DFT results

Formula; Symmetry; Case; Functional; Remark; V/N [Å^3/atom]
rhombohedral ordered Ga0.6Al0.4As; #160; -; DFT (LDA); -; 22.3
tetragonal WSO6; #123; -; DFT-PBEsol; -; 11.2
La2FeAlO6; Fm-3m; at 2.5 GPa; DFT-r2SCAN; -; 11.3
tetragonal ZrMoRu2N2; #99; at a pressure of 4 GPa; MACE-MPA-0 (machine-learned potential); doubtful: it relaxed to a cell whose proportions differ from the given one's by over 8%; 12.7